Calculated properties

Ag2HgSiTe4 (I-42m, No. 121) by r²SCAN+rVV10 → {001} Wulff area fraction 13.5 %
chalcopyrite-type ZnSnP2 by r²SCAN+rVV10 → {001} Wulff area fraction 5.7 %
HgZn4TeSe4 (I-4m2, No. 119) by r²SCAN+rVV10 → {001} Wulff area fraction 20.6 %
Y4ThN4 (I4/m, No. 87) by r²SCAN → {001} Wulff area fraction 33.7 %